Computed values

Nb2V3W6 in C2/m
functional: r2SCAN
field gradient Vzz (Nb): 2.47 ×10²¹ V/m²
field gradient's asymmetry (Nb): 0.11
quadrupole coupling size (Nb): 19.1 MHz
highest NQR line (Nb): 3.18 MHz